Computed values

compound & space group & functional & result \\
\hline
Ac3Ga5SnO14 & P321, trigonal & r2SCAN meta-GGA & electrons per atom (filled shells, Ga 4s) 0.5; band centre from the valence band top (filled shells, Ga 4s) -4.97 eV; electrons per atom (filled shells, Ga 4p) 0.8; band centre from the valence band top (filled shells, Ga 4p) -2.79 eV; electrons per atom (filled shells, Ac 6d) 1.0; band centre from the valence band top (filled shells, Ac 6d) -2.12 eV \\
KGdThTe6 & Amm2, orthorhombic & r²SCAN+rVV10 & electrons per atom (filled shells, Th 5f) 0.6; band centre from the valence band top (filled shells, Th 5f) -1.38 eV; electrons per atom (filled shells, Te 5s) 1.8; band centre from the valence band top (filled shells, Te 5s) -10.61 eV; electrons per atom (filled shells, Te 5p) 4.4; band centre from the valence band top (filled shells, Te 5p) -2.18 eV \\
Rb3K2ReO6 & C2/m & r2SCAN meta-GGA & electrons per atom (filled shells, O 2p) 5.0; band centre from the valence band top (filled shells, O 2p) -1.57 eV \\
Li3TlPa2Se6 & C2/m, monoclinic & r²SCAN+rVV10 & electrons per atom (filled shells, Se 4p) 4.6; band centre from the valence band top (filled shells, Se 4p) -3.04 eV \\
HfCu2Ag & Fm-3m, cubic & r2SCAN meta-GGA & electrons per atom (filled shells, Hf 5d) 3.4; band centre from the Fermi level (filled shells, Hf 5d) -2.35 eV; electrons per atom (filled shells, Cu 3d) 9.7; band centre from the Fermi level (filled shells, Cu 3d) -3.21 eV; electrons per atom (filled shells, Ag 4d) 9.7; band centre from the Fermi level (filled shells, Ag 4d) -5.20 eV \\
HgZnNiF6 & P-31c, trigonal & r²SCAN+U & electrons per atom (filled shells, Hg 5d) 9.9; band centre from the valence band top (filled shells, Hg 5d) -3.84 eV; electrons per atom (filled shells, Zn 3d) 10; band centre from the valence band top (filled shells, Zn 3d) -3.17 eV; electrons per atom (filled shells, Ni 3d) 8.1; band centre from the valence band top (filled shells, Ni 3d) -1.55 eV \\
TlGeAsO6 & P312, trigonal & r2SCAN meta-GGA & electrons per atom (filled shells, Ge 4p) 0.9; band centre from the valence band top (filled shells, Ge 4p) -4.21 eV; electrons per atom (filled shells, As 4s) 0.7; band centre from the valence band top (filled shells, As 4s) -9.23 eV; electrons per atom (filled shells, As 4p) 1.2; band centre from the valence band top (filled shells, As 4p) -4.98 eV \\
La2AuZn7 & P-4m2 & r2SCAN meta-GGA & electrons per atom (filled shells, La 5d) 2.8; band centre from the Fermi level (filled shells, La 5d) -1.94 eV; electrons per atom (filled shells, La 4f) 0.2; band centre from the Fermi level (filled shells, La 4f) -1.47 eV; electrons per atom (filled shells, Au 5d) 9.7; band centre from the Fermi level (filled shells, Au 5d) -4.85 eV \\
C8H10O4 & P-1, triclinic & r²SCAN+rVV10 & electrons per atom (filled shells, C 2p) 2.6; band centre from the valence band top (filled shells, C 2p) -4.76 eV; electrons per atom (filled shells, H 1s) 0.7; band centre from the valence band top (filled shells, H 1s) -5.05 eV; electrons per atom (filled shells, O 2p) 4.4; band centre from the valence band top (filled shells, O 2p) -3.46 eV \\
Ba6Mg7H26 & Immm, orthorhombic & r2SCAN meta-GGA & electrons per atom (filled shells, Ba 5p) 6.0; band centre from the valence band top (filled shells, Ba 5p) -11.77 eV; electrons per atom (filled shells, H 1s) 1.7; band centre from the valence band top (filled shells, H 1s) -1.87 eV \\
K4BaSi3O9 & Ama2, orthorhombic & r2SCAN meta-GGA & electrons per atom (filled shells, K 3p) 6.0; band centre from the valence band top (filled shells, K 3p) -11.73 eV; electrons per atom (filled shells, Ba 5p) 5.9; band centre from the valence band top (filled shells, Ba 5p) -10.13 eV; electrons per atom (filled shells, Si 3p) 1.0; band centre from the valence band top (filled shells, Si 3p) -3.86 eV \\
Sr3MgGa2 & P4/mmm, tetragonal & r2SCAN meta-GGA & electrons per atom (filled shells, Ga 4s) 1.7; band centre from the Fermi level (filled shells, Ga 4s) -5.71 eV; electrons per atom (filled shells, Ga 4p) 2.8; band centre from the Fermi level (filled shells, Ga 4p) -1.13 eV \\
CaRh2In5 & Immm, orthorhombic & r2SCAN meta-GGA & electrons per atom (filled shells, Rh 4d) 8.5; band centre from the Fermi level (filled shells, Rh 4d) -2.20 eV; electrons per atom (filled shells, In 5s) 1.1; band centre from the Fermi level (filled shells, In 5s) -5.68 eV; electrons per atom (filled shells, In 5p) 2.1; band centre from the Fermi level (filled shells, In 5p) -3.17 eV \\
La8SnBi3Te4 & R-3m & r²SCAN+rVV10 & electrons per atom (filled shells, La 5d) 2.1; electrons per atom (filled shells, La 4f) 0.2; band centre from the Fermi level (filled shells, La 4f) -1.89 eV; electrons per atom (filled shells, Sn 5s) 1.4; band centre from the Fermi level (filled shells, Sn 5s) -6.93 eV; electrons per atom (filled shells, Sn 5p) 3.0 \\
NH4NaS & R-3m & r²SCAN+rVV10 & electrons per atom (filled shells, N 2p) 4.2; band centre from the valence band top (filled shells, N 2p) -7.94 eV; electrons per atom (filled shells, H 1s) 0.5; band centre from the valence band top (filled shells, H 1s) -8.14 eV; electrons per atom (filled shells, S 3p) 5.2; band centre from the valence band top (filled shells, S 3p) -0.45 eV \\
VFe3Ni12 & P4/mmm, tetragonal & r2SCAN meta-GGA & electrons per atom (filled shells, V 3d) 4.0; band centre from the Fermi level (filled shells, V 3d) -2.84 eV; electrons per atom (filled shells, Fe 3d) 6.5; band centre from the Fermi level (filled shells, Fe 3d) -3.88 eV; electrons per atom (filled shells, Ni 3d) 8.8; band centre from the Fermi level (filled shells, Ni 3d) -2.47 eV \\